[DFT (r2SCAN)] CuPtRhS4 (space group No. 74): static dielectric constant ε0 = 15.1